* Al2 O3 (P2/c): DFT-r2SCAN hull distance 44 meV atom⁻¹, cohesive energy per atom 6.41 eV atom⁻¹, ρ 3.68 g/cm³ [measured: Al2 O3 (phase not stated): cohesive energy 6.39 eV per atom; Al2 O3 (α, R-3c): density 3.97 g/cm³ (theoretical density)]